DFT results

Mg₂CdZnO₄ (space group P3m1), P incorporated on the O sublattice (next to 1 Cd and 3 Zn), 1 in 16; hybrid DFT (HSE06) (remark: doubtful: it includes the strain energy of another functional's geometry); substitution energy 4.58 eV
Mo2SSeTe2 (space group P1), P substituting for Se, 1 in 6; r²SCAN+rVV10; substitution energy 1.19 eV
Ca₃Rh₈In (space group R3m), Pd incorporated on the Rh sublattice (site 2 of 4), 1 in 32; optB88-vdW (remark: doubtful: it includes the strain energy of another functional's geometry); substitution energy -0.42 eV
hexagonal vanadium diboride, Li incorporated on the vanadium sublattice, 1 in 8; PET-OMat-S (machine-learned potential); substitution energy 1.39 eV
LiBaPO4 (space group Cc), Si substituting for P, 1 in 6; DFT (r2SCAN); substitution energy 2.03 eV
TiSnS₂Se₂ (space group Imm2), Sb incorporated on the Ti sublattice, 1 in 6; optB88-vdW (remark: doubtful: it includes the strain energy of another functional's geometry); substitution energy 3.42 eV
NbIr (space group Pmma), Ga incorporated on the Ir sublattice (site 1 of 2), 1 in 12; DFT (LDA) (remark: doubtful: it includes the strain energy of another functional's geometry); substitution energy 0.44 eV
Pd₇GaAs₂Te₂ (space group I4/mmm), Se incorporated on the Te sublattice, 1 in 4; hybrid DFT (HSE06); substitution energy 0.35 eV